Computed values

Calculations on the etch step (*O)SiF3 + HCl(g) + NH3(g) → *OH + NH3(g) + SiClF3(g) (HCl breaking the last Si-O back bond, with NH3 as the proton's relay; once the site has reacted with 1 HF) on OH-terminated α-quartz SiO<sub>2</sub>(0001) (geminal silanols, 9.7 OH/nm²) (1.44 nm² slab model) with HSE06-D3(BJ)//r2SCAN+rVV10 with a ωB97M-V cluster correction (remark: r2SCAN+rVV10 missed its lab check on barriers; a barrierless path may exist; a higher saddle may lie on the way; a proton is already shared or passed in the adsorbed state; the saddle covers only a later part of the step) yield an energy barrier from the adsorbed reactants to the transition state of 1.64 eV and an overall activation energy (maximum energy rise from any state to any later state, desorption included) of 1.66 eV.